First-principles data

PET-OMat-S (machine-learned potential) run on C2 Nb1 Sc1(11-20) surface in R-3m, 4.8 Å thick finished: surface energy γ = 2.97 J/m^2
DFT (LDA) run on indium phosphide (InP) in P63/mmc, (10-10) facet, 6.7 Å thick (remark: doubtful: it includes the strain energy of another functional's geometry) finished: surface energy γ = 0.72 J/m^2 [experimental value: InP (F-43m): surface energy = 0.86 J/m² ((110) face, fracture surface energy)]
DFT (PBE) run on Ga1 Ge1 Mn1(100) surface in P4/nmm, 9.9 Å thick finished: surface energy γ = 1.05 J/m^2
DFT (r2SCAN) run on Al3 Cu1 La1(100) surface in I4mm, 8.6 Å thick (remark: doubtful: it includes the strain energy of another functional's geometry) finished: surface energy γ = 1.37 J/m^2
DFT (LDA) run on potassium antimonide (K3Sb) in P63/mmc, (0001) facet, 5.3 Å thick (remark: doubtful: it includes the strain energy of another functional's geometry) finished: surface energy γ = 0.24 J/m^2
DFT (r2SCAN) run on trigonal tellurium(0001) surface in P3121, 4.0 Å thick finished: surface energy γ = 0.38 J/m^2
PBE+D3(BJ) run on Al1 In1 O3(10-10) surface in P63/mmc, 11.3 Å thick (remark: doubtful: it includes the strain energy of another functional's geometry) finished: surface energy γ = 1.23 J/m^2
SevenNet-0 (machine-learned potential) run on Cr3S4-type FeTi2S4 in C2/m, (001) surface, 15.8 Å film finished: surface energy γ = 0.40 J/m^2
vdW-DF-cx run on Bi1 Li2 Nb1 O6(11-20) surface in R-3, 10.3 Å thick (remark: doubtful: it includes the strain energy of another functional's geometry) finished: surface energy γ = 1.11 J/m^2
DFT (LDA) run on Au2 Cu1(0001) surface in P-3m1, 6.7 Å thick finished: surface energy γ = 1.00 J/m^2
DFT (PBEsol) run on Ag2 Mg1(001) surface in Cmcm, 7.1 Å thick finished: surface energy γ = 0.93 J/m^2
AM05 run on ordered InP0.8As0.2(11-20) surface in R3m, 8.5 Å thick (remark: doubtful: it includes the strain energy of another functional's geometry) finished: surface energy γ = 0.59 J/m^2